First-principles data

Compound	Symmetry	Functional	Result	measured
CaY2Te3	P-3m1	r2SCAN+rVV10	mass density 5.56 g/cm^3; formation energy ΔEcp relative to the most competing phases 19 meV/atom; cohesive energy of the solid 4.73 eV per atom; density of states at the Fermi level 0.36 per eV per atom	-
Tm9Fe10Ge10	Immm	r²SCAN	mass density 9.24 g/cm^3; formation energy ΔEcp relative to the most competing phases 38 meV/atom; density of states at the Fermi level 0.48 per eV per atom	-
trigonal Ba1 Ge1 O6 Te1	P312	r²SCAN	mass density 5.45 g/cm^3; formation energy ΔEcp relative to the most competing phases -58 meV/atom; cohesive energy of the solid 4.75 eV per atom	-
rhombohedral Na1 Se2 Tb1	R-3m	r²SCAN	mass density 5.50 g/cm^3; formation energy ΔEcp relative to the most competing phases -146 meV/atom	-
CaNi2Zn3	P6/mmm	r2SCAN+rVV10	mass density 6.45 g/cm^3; formation energy ΔEcp relative to the most competing phases 19 meV/atom; cohesive energy of the solid 3.13 eV per atom; density of states at the Fermi level 0.46 per eV per atom	-
triclinic O16 Os1 Si7	P1	r²SCAN	mass density 2.95 g/cm^3; formation energy ΔEcp relative to the most competing phases 155 meV/atom; cohesive energy of the solid 6.21 eV per atom	-
Cu2GeTeS2	Imm2	r²SCAN	mass density 5.19 g/cm^3; formation energy ΔEcp relative to the most competing phases 25 meV/atom; cohesive energy of the solid 3.61 eV per atom	-
orthorhombic Hf6 Mn1 Ru5	Immm	r²SCAN	mass density 13.57 g/cm^3; formation energy ΔEcp relative to the most competing phases 19 meV/atom; cohesive energy of the solid 6.80 eV per atom; density of states at the Fermi level 0.20 per eV per atom	-
NaIn(SeO4)2	C2/m	r2SCAN+rVV10	mass density 4.27 g/cm^3; formation energy ΔEcp relative to the most competing phases -18 meV/atom; cohesive energy of the solid 3.88 eV per atom	-
delta′-strontium metasilicate	-	r2SCAN+rVV10	mass density 4.04 g/cm^3; formation energy ΔEcp relative to the most competing phases 16 meV/atom; cohesive energy of the solid 6.36 eV per atom	SrSiO3 (hexagonal SrSiO3): density = 3.65 g/cm³ (single crystal)
tetragonal Fe1 Pd6 Ta1	P4/mmm	r²SCAN	mass density 12.24 g/cm^3; formation energy ΔEcp relative to the most competing phases 28 meV/atom; cohesive energy of the solid 4.97 eV per atom; density of states at the Fermi level 0.34 per eV per atom	-
monoclinic As1 Ge3 Li1 Te5	Cm	r2SCAN+rVV10	mass density 5.90 g/cm^3; formation energy ΔEcp relative to the most competing phases 38 meV/atom; cohesive energy of the solid 3.12 eV per atom	-
Sm4NiZn	F-43m	r²SCAN	mass density 7.83 g/cm^3; density of states at the Fermi level 0.76 per eV per atom	-
rock-salt LuS	Fm-3m	r2SCAN+rVV10	mass density 9.02 g/cm^3; cohesive energy of the solid 5.95 eV per atom; density of states at the Fermi level 0.40 per eV per atom	-
orthorhombic As1 Cd1 I1	Cmcm	rev-vdW-DF2	mass density 5.10 g/cm^3; formation energy ΔEcp relative to the most competing phases 72 meV/atom; density of states at the Fermi level 0.19 per eV per atom	-
chalcopyrite NaPN2	I-42d	r²SCAN	mass density 3.17 g/cm^3; formation energy ΔEcp relative to the most competing phases -210 meV/atom; cohesive energy of the solid 4.31 eV per atom	-
monoclinic Pt1 Se4	P2_1/c	r2SCAN+rVV10	mass density 7.44 g/cm^3; formation energy ΔEcp relative to the most competing phases 64 meV/atom; cohesive energy of the solid 3.56 eV per atom; density of states at the Fermi level 0.21 per eV per atom	-
rhombohedral S2 Sb4 Se1	R-3m	optB88-vdW	mass density 5.42 g/cm^3; formation energy ΔEcp relative to the most competing phases 43 meV/atom; density of states at the Fermi level 0.04 per eV per atom	-
Mo2AlC MAX phase	-	PBEsol	mass density 7.36 g/cm^3; formation energy ΔEcp relative to the most competing phases 37 meV/atom; density of states at the Fermi level 0.45 per eV per atom	-
cubic Cu1 In5 O8	F-43m	r2SCAN+rVV10	mass density 6.88 g/cm^3; formation energy ΔEcp relative to the most competing phases 116 meV/atom; cohesive energy of the solid 4.51 eV per atom; density of states at the Fermi level 0.30 per eV per atom	-
triclinic Ag2 Ge1 Hg1 S1 Te3	P1	r2SCAN+rVV10	mass density 6.53 g/cm^3; formation energy ΔEcp relative to the most competing phases 35 meV/atom; cohesive energy of the solid 2.84 eV per atom	-
monoclinic Cu5 La2 Pd1	P2_1/m	r²SCAN	mass density 8.14 g/cm^3; formation energy ΔEcp relative to the most competing phases 45 meV/atom; cohesive energy of the solid 4.20 eV per atom; density of states at the Fermi level 0.44 per eV per atom	-
orthorhombic C4 Hf1 Ta3	Cmmm	r²SCAN	mass density 14.01 g/cm^3; formation energy ΔEcp relative to the most competing phases -2 meV/atom; cohesive energy of the solid 8.40 eV per atom; density of states at the Fermi level 0.29 per eV per atom	-
Sr2Rh	Fm-3m	r²SCAN	mass density 4.78 g/cm^3; formation energy ΔEcp relative to the most competing phases 94 meV/atom; cohesive energy of the solid 3.12 eV per atom; density of states at the Fermi level 1.11 per eV per atom	-
rock-salt calcium monosulfide	Fm-3m	r²SCAN	mass density 2.60 g/cm^3; formation energy ΔEcp relative to the most competing phases -399 meV/atom; cohesive energy of the solid 4.98 eV per atom	density = 2.56 g/cm³ (oldhamite), cohesive energy = 222 kcal/mol
rhombohedral C3 Hg2 Ti5	R-3m	PBEsol	mass density 8.34 g/cm^3; formation energy ΔEcp relative to the most competing phases -13 meV/atom; density of states at the Fermi level 0.41 per eV per atom	-
tetragonal potassium tetraperoxotantalate(V)	I-42m	r²SCAN	mass density 3.93 g/cm^3; formation energy ΔEcp relative to the most competing phases 123 meV/atom; cohesive energy of the solid 4.34 eV per atom	-
hexagonal Au1 Sn1 Yb1	P-6m2	r2SCAN+rVV10	mass density 11.85 g/cm^3; formation energy ΔEcp relative to the most competing phases -73 meV/atom; cohesive energy of the solid 4.01 eV per atom; density of states at the Fermi level 0.63 per eV per atom	-
orthorhombic K1 Pd1 Sn2	Cmcm	r²SCAN	mass density 5.80 g/cm^3; formation energy ΔEcp relative to the most competing phases 22 meV/atom; cohesive energy of the solid 3.28 eV per atom; density of states at the Fermi level 0.36 per eV per atom	-
orthorhombic Fe1 Mn2 Sn3	Cmmm	r²SCAN	mass density 7.47 g/cm^3; formation energy ΔEcp relative to the most competing phases 18 meV/atom; cohesive energy of the solid 3.50 eV per atom; density of states at the Fermi level 0.38 per eV per atom	-
monoclinic tetraarsenic pentasulfide	P2_1/m	r2SCAN+rVV10	mass density 3.36 g/cm^3; formation energy ΔEcp relative to the most competing phases 9 meV/atom; cohesive energy of the solid 3.23 eV per atom	density = 3.41 g/cm³ (uzonite, from X-ray cell)
monoclinic Ca1 Ni1 Sr1	P2_1/m	r2SCAN+rVV10	mass density 3.23 g/cm^3; formation energy ΔEcp relative to the most competing phases 44 meV/atom; cohesive energy of the solid 3.04 eV per atom; density of states at the Fermi level 0.70 per eV per atom	-